Formula & System & Theory & Remark & Energy of the transition state relative to the gas-phase reactant [eV] \\
\hline
bond-breaking step N2H4* → NH2NH* + H* on oxygen-precovered molybdenum (110), 8.0 O nm⁻² & slab cell with a surface area of 1.12 nm² & optB88-vdW//rev-vdW-DF2 & the same calculation in rev-vdW-DF2 missed its lab check on clean surfaces' barriers; the barrier may be too high, as the path starts above the reactants' lowest state; any barrier to entering the layer is left out & -0.67 \\